DFT results

At the PBEsol level, BaSrRu2O6 (Fm-3m) (-1.5% biaxial strain in the (111) plane) shows a density of states within about 0.2 eV of the Fermi energy of 0.555 states/eV per atom, a spin polarization near the Fermi level of 6.82 %, a largest single-site spin moment (m_max) of 0.763 Bohr magnetons, a total energy per atom referenced to zero strain of 5.903 meV per atom and an average in-plane stress (σ_xx + σ_yy)/2 (tensile > 0) of -4.783 GPa.
At the r2SCAN level, a two-dimensional (2D) nanosheet of VRe₂S₄Se₂ shows a density of states within about 0.2 eV of the Fermi energy of 0.353 states/eV per atom.
At the vdW-DF-cx level, hexagonal WN (tungsten mononitride) (#186) shows a density of states within about 0.2 eV of the Fermi energy of 0.676 states/eV per atom.
According to PBEsol, orthorhombic Al₂NiRu (#65) has a density of states within about 0.2 eV of the Fermi energy of 0.243 states/eV per atom.